Calculated properties

SiGe7 [R3] by r²SCAN -> density 5.379 g/cm³, mean distance to the nearest neighbour 2.414 Å, lattice constant a 9.775 Å, lattice constant c 6.004 Å, mean distance from Si to its 4 nearest neighbours 2.434 Å, mean distance from Ge to its 4 nearest neighbours 2.478 Å
HfTa4C5 [C2/m], neutral carbon vacancy (next to 2 Hf and 4 Ta), 30 atoms per supercell, pure elements as reference by PET-OMat-S (machine-learned potential) -> formation energy 0.59 eV
1T-SnSe2, ultrathin sheet, 5 layers thick by PBE+D3(BJ) -> mean distance to the nearest neighbour 2.731 Å, height between the outermost atoms 27.26 Å, mean spacing of the layers 6.016 Å
Sc2PCl2I, bromine incorporated on the iodine sublattice in a sheet, substitution level 1/4 by HSE -> computed widest gap near the Fermi level 1.789 eV, computed gap between filled and empty levels 1.789 eV
GaPSe4 [I-4], (1 0 0) surface plane, t_film = 12.0 Å by HSE06@PBE -> computed band gap 2.21 eV
Mg3Zn2O5 [C2/m], (1 0 0) surface plane, t_film = 12.9 Å by GGA-PBEsol -> surface energy 2.66 J/m2
chalcopyrite CuInS2 [I-42d], (110) surface, 9.9 Å film by HSE -> computed band gap 1.61 eV [expt.: bulk CuInS2 (chalcopyrite, I-42d): band gap = 1.53 eV (300 K)]
CrFeCoSi [F-43m], (1 1 0) surface plane, t_film = 8.0 Å by revPBE (remark: doubtful) -> computed band gap 0.00 eV